First-principles data

r²SCAN ΔSCF on r²SCAN+rVV10 geometries predicts that an I atom (bonded to Hf, and to Zr of the surface; accepting an H bond from O; one of 2 alike) of intact adsorbed HfI4 on hydroxylated ($\bar{1}$11) face of monoclinic-phase ZrO$_{2}$ bearing 4.5 bridging OH groups per square nanometer (coverage = 0.75/nm2) (remark: its lab check passed, but had no case like this; a bond of the surface opens) has an I 3d5/2 binding energy (referenced to the vacuum level of the adsorbate-free surface, calibrated to one measured line) of 623.98 eV. r²SCAN predicts that Ta on the Ni site (Ta$_{\mathrm{Ni}}$) in NiSi$_{2}$ [Fm$\bar{3}$m, cubic] has a net Bader charge of tantalum of 0.60 e, an atomic magnetic moment of tantalum of 0.44 μB, a relaxation volume of 15.8 Å3 and a shortest Ta-Si interatomic distance of 2.49 angstrom. r²SCAN+rVV10 predicts that the ligand transfer O* + CF4 → O-CF3* + F*, which hands F to a top In atom (originally bonded to 5 O) on clean In$_{2}$O$_{3}$(111), bixbyite (D5_3) structure (cell area 1.78 nm²) (remark: not checked against measurements; the ligand ends on another atom) has an activation energy from the adsorbed state of 2.41 eV, an apparent activation barrier relative to the separated reactants of 2.04 eV, a reverse activation barrier, E$_{a}$,rev of 4.05 eV and an E$_{a}$,overall (largest rise from any state to a later one) of 2.41 eV. r²SCAN gives the recoil ejection of O from the surface of Ru(0001), with a quarter layer of O in hcp hollows (2×2) (PKA: outermost O, 3 O-Ru bonds to the surface, polar angle 25° from the outward normal, random unblocked azimuth, 1.01 nm² cell, 0 K) an average O-Ru bond length to the surface before the kick of 2.00 angstrom, a net atomic charge from Bader analysis of the O atom about to be kicked of -0.87 e and an average Bader charge on the bonded Ru neighbours prior to recoil of 0.22 e. DD-PBE0 on r²SCAN geometries gives a single Sr impurity in hydrogenated a-SiC with 42% H (q = +2, E$_{F}$ = E$_{g}$/2 above the VBM, average of the lowest-energy sites of all cells) (remark: not checked against measurements; the glass is a bond-switching model) a solution energy relative to a free strontium atom of -0.71 eV. RPBE predicts that a single Hf atom adsorbed at the B step edge (triangular microfacet) of Ag(111) (remark: the same calculation in r2SCAN+rVV10 missed its lab check on metal adatoms; the adatom is metastable, as it's lower once it enters or rearranges the surface) has an adatom binding energy at the foot of the step, relative to the free atom (negative if bound) of -3.525 eV. RPBE//r²SCAN+rVV10 predicts that GaN(10$\bar{1}$0) with one OH on each top Ga and one H on each top N, after adsorption of 1.0 HF per nm² (cell area 0.99 nm²) (remark: a rebuilt layer, which a real surface needn't reach) has a change in vacuum level on surface modification, aligned to the potential in the slab interior of 0.06 eV. HSE06 at r²SCAN's lattice predicts that a S–Ga defect pair (S$_{\mathrm{As}}$–Ga$_{\mathrm{As}}$) in GaAs (charge 0, Cs symmetry, atom: the defect's S, with 4 Ga as neighbours) has an Einstein frequency along the stiffest axis (all other atoms fixed, 64-site supercell, single k-point) of 256 cm⁻¹.